Simulation summary

NaO in Cmce was studied in SevenNet-0 (machine-learned potential), where its bulk modulus equals 44 GPa.
Within HSE12s, Au2Al3Zn in Pn-3m is found to have a bulk modulus of 105 GPa.